DFT results

Sr₃YO [Pm-3m] / DFT (PBEsol) / lowest Γ-point phonon frequency excluding acoustic modes (imaginary reported as negative) 44.18 cm-1
NaSnAlF₆ [P1] / PET-MAD-S 1.6+D3(BJ) (machine-learned potential) (remark: doubtful: it relaxed to a cell whose proportions differ from the given one's by over 8%) / lowest Γ-point phonon frequency excluding acoustic modes (imaginary reported as negative) 45.17 cm-1
BiAlF₆ [R-3], at 12 GPa / HSE06 hybrid DFT / lowest Γ-point phonon frequency excluding acoustic modes (imaginary reported as negative) 100.0 cm-1
Hf₂TaSn [Cmcm] / DFT (PBEsol) / lowest Γ-point phonon frequency excluding acoustic modes (imaginary reported as negative) 68.00 cm-1
2H-tantalum(IV) sulfide, +3% uniaxial strain along [1-100] / rev-vdW-DF2 / lowest Γ-point phonon frequency excluding acoustic modes (imaginary reported as negative) 23.80 cm-1
Nb₃Rh [Fm-3m] / HISS / lowest Γ-point phonon frequency excluding acoustic modes (imaginary reported as negative) 180.9 cm-1
vanadium digermanide [P6₂22] / SevenNet-l3i5 (machine-learned potential) / lowest Γ-point phonon frequency excluding acoustic modes (imaginary reported as negative) 94.71 cm-1
TiCoPdGa [I-4m2], at 4 GPa / HSE06 hybrid DFT / lowest Γ-point phonon frequency excluding acoustic modes (imaginary reported as negative) 149.4 cm-1
SrMg2TeO6 [R-3], at 7.5 GPa / r2SCAN meta-GGA / lowest Γ-point phonon frequency excluding acoustic modes (imaginary reported as negative) 102.4 cm-1 / mean electronic dielectric constant ε∞ 3.170 / direction-averaged n(0) 1.780 / birefringence Δn (ne − no) 0.040
calcium trisulfide [Aea2], -0.75% biaxial strain in the (001) plane / DFT (PBEsol) / lowest Γ-point phonon frequency excluding acoustic modes (imaginary reported as negative) -38.42 cm-1
W2IrPt [I4/mmm] / PET-OMat-S (machine-learned potential) / lowest Γ-point phonon frequency excluding acoustic modes (imaginary reported as negative) 104.2 cm-1
WAlSe₄ [Cmmm] / DFT (PBEsol) / lowest Γ-point phonon frequency excluding acoustic modes (imaginary reported as negative) -97.71 cm-1
MgHf₂Pd₃ [P4/mmm] / DFT (PBEsol) / lowest Γ-point phonon frequency excluding acoustic modes (imaginary reported as negative) 60.54 cm-1
Y₃PdAl₃Si₂ [P-62m] / PET-OMat-S (machine-learned potential) / lowest Γ-point phonon frequency excluding acoustic modes (imaginary reported as negative) 116.2 cm-1
Ca2Zn2SiGa [P-6m2] / PET-OMAD-S (machine-learned potential) / lowest Γ-point phonon frequency excluding acoustic modes (imaginary reported as negative) 37.17 cm-1
C15 NbCr2 [Fd-3m], +1.5% biaxial strain in the (001) plane, other dimensions held / MACE-MPA-0 (machine-learned potential) / lowest Γ-point phonon frequency excluding acoustic modes (imaginary reported as negative) 138.7 cm-1
Bi₂STeCl₂ [P3m1] / rVV10 / lowest Γ-point phonon frequency excluding acoustic modes (imaginary reported as negative) 22.27 cm-1
CsYHgF₆ [P312], +2% uniaxial strain along [0001], other dimensions held / DFT (PBEsol) / lowest Γ-point phonon frequency excluding acoustic modes (imaginary reported as negative) 48.44 cm-1 / mean electronic dielectric constant ε∞ 2.183 / direction-averaged n(0) 1.477 / birefringence Δn (ne − no) -0.084
Y₂NiZn [Amm2] / DFT (PBEsol) / lowest Γ-point phonon frequency excluding acoustic modes (imaginary reported as negative) 100.4 cm-1
LuMgNO [P4/mmm], on the lattice of LuFeNO / HSE06 hybrid DFT / lowest Γ-point phonon frequency excluding acoustic modes (imaginary reported as negative) -108.2 cm-1
ScCdNi₄ [F-43m], -1% uniaxial strain along [001] / MACE-MPA-0 (machine-learned potential) / lowest Γ-point phonon frequency excluding acoustic modes (imaginary reported as negative) 113.6 cm-1
PtTeBr₂ [P2₁/m] / r2SCAN+rVV10 / lowest Γ-point phonon frequency excluding acoustic modes (imaginary reported as negative) 34.71 cm-1
SrPbSe₂ [P4/mmm] / DFT-LDA / lowest Γ-point phonon frequency excluding acoustic modes (imaginary reported as negative) 40.52 cm-1
B₃N₂P [I-4m2] / DFT (PBEsol) / lowest Γ-point phonon frequency excluding acoustic modes (imaginary reported as negative) 348.7 cm-1 / mean electronic dielectric constant ε∞ 8.068 / average lattice thermal conductivity at 300 K 198.7 W/m·K / κL perpendicular to c at 300 K 222.8 W/m·K / direction-averaged lattice contribution to the thermal conductivity at 300 K with every element isotopically pure 218.6 W/m·K / direction-averaged n(0) 2.840